Calculated properties

At the rVV10 level, WPt$_{2}$S$_{2}$Se$_{4}$ (P3m1, no. 156) (remark: without LO-TO splitting) shows an ω$_{max}$(Γ) of 304 cm-1.
At the PBEsol level, BAlAs$_{2}$ (Pmm2, no. 25) (remark: without LO-TO splitting) shows an ω$_{max}$(Γ) of 622 cm-1.
According to rVV10, Ge$_{2}$As$_{2}$Te$_{5}$ (P$\bar{3}$m1, no. 164) (-2.4% biaxial strain parallel to (10$\bar{1}$0), zero out-of-plane strain) (remark: without LO-TO splitting) has an ω$_{max}$(Γ) of 183 cm-1.
At the r2SCAN level, RhAsSe (P2$_{1}$3, no. 198) (remark: without LO-TO splitting) shows an ω$_{max}$(Γ) of 274 cm-1.
According to PBEsol, LaGeN$_{2}$F (Cmcm, no. 63) (-0.8% strain applied along the [100] axis) (remark: without LO-TO splitting) has an ω$_{max}$(Γ) of 955 cm-1.
According to r2SCAN, Ti$_{2}$B (R$\bar{3}$m, no. 166) (remark: without LO-TO splitting) has an ω$_{max}$(Γ) of 552 cm-1.
At the r2SCAN+D3(BJ) level, ordered GaTe$_{0.5}$Se$_{0.5}$ (P$\bar{6}$m2, no. 187) (remark: without LO-TO splitting) shows an ω$_{max}$(Γ) of 299 cm-1.
At the EAM (force field) level, MoPt$_{2}$Au (P4/mmm, no. 123) (remark: without LO-TO splitting) shows an ω$_{max}$(Γ) of 179 cm-1.
At the HSE06 level, Rh3Ir (Pm-3m) (-1.5% uniaxial strain along [001]) (remark: without LO-TO splitting) shows an ω$_{max}$(Γ) of 247 cm-1.
At the PBEsol level, WRh6Sn (P4/mmm) (remark: without LO-TO splitting) shows an ω$_{max}$(Γ) of 240 cm-1.
At the PET-MAD-S 1.6 (machine-learned potential) level, ordered GaSb$_{0.2}$As$_{0.8}$ (I$\bar{4}$m2, no. 119) (remark: without LO-TO splitting) shows an ω$_{max}$(Γ) of 271 cm-1.
At the PBEsol level, Sr2Cu2SSeF2 (P4mm) (remark: without LO-TO splitting) shows an ω$_{max}$(Γ) of 314 cm-1.
According to LDA, MgLaAgP$_{2}$ (P3m1, no. 156) (remark: without LO-TO splitting) has an ω$_{max}$(Γ) of 323 cm-1.
According to PBEsol, Li3GaP2O8 (C2/m) (remark: without LO-TO splitting) has an ω$_{max}$(Γ) of 1164 cm-1.
According to PBEsol, AlB2-type CrB$_{2}$ (+2.25% shear, axes [1$\bar{1}$00] and [11$\bar{2}$0]) (remark: without LO-TO splitting) has an ω$_{max}$(Γ) of 962 cm-1.
At the PET-MAD-S 1.6 (machine-learned potential) level, YRuRhAs2 (I-4m2) (remark: without LO-TO splitting) shows an ω$_{max}$(Γ) of 264 cm-1.
According to PBEsol, AgTlI$_{2}$ (I4/mcm, no. 140) (external pressure of 4 GPa) (remark: without LO-TO splitting) has an ω$_{max}$(Γ) of 155 cm-1.
According to HSE06, Al5As3O3 (Pmm2) (remark: without LO-TO splitting) has an ω$_{max}$(Γ) of 1093 cm-1.
According to PET-MAD-S 1.6+D3(BJ) (machine-learned potential), Sr2SH2 (I4/mmm) (remark: without LO-TO splitting) has an ω$_{max}$(Γ) of 1025 cm-1.
At the PET-OMat-S (machine-learned potential) level, Zr$_{3}$Zn (Pmmm, no. 47) (remark: without LO-TO splitting) shows an ω$_{max}$(Γ) of 195 cm-1.
At the HSE06 level, Ba$_{2}$RuRhGe$_{2}$ (P$\bar{4}$m2, no. 115) (uniaxial strain ∥ [100]: +1%, transverse dimensions constant) (remark: without LO-TO splitting) shows an ω$_{max}$(Γ) of 267 cm-1.
At the PBEsol level, orthorhombic Mo2CuB2 (No. 71) (remark: without LO-TO splitting) shows an ω$_{max}$(Γ) of 720 cm-1.
According to PET-MAD-S 1.6 (machine-learned potential), BaCdGaGe$_{2}$ (I$\bar{4}$m2, no. 119) (remark: doubtful: it relaxed to a cell whose proportions differ from the given one's by over 8%; without LO-TO splitting) has an ω$_{max}$(Γ) of 165 cm-1.
At the PET-OMAD-S (machine-learned potential) level, Nb$_{2}$Ag (I4/mmm, no. 139) (remark: without LO-TO splitting) shows an ω$_{max}$(Γ) of 208 cm-1.